formula & system & method & remark & transition level above valence band of amorphous In2O3 (+2/+1) [eV] \\
\hline
N_O + H near the interface of amorphous HfO$_2$ on amorphous In$_2$O$_3$ & 5.5 Å into the amorphous In2O3 from interface 1 & DFT (r2SCAN) & one site in one model; a metastable level in HSE06; the glass itself may hold the carrier; the passivant doesn't stay bonded at the defect; includes a wider rearrangement of the stack; the same calculation in HSE06 missed its lab check & 0.51 \\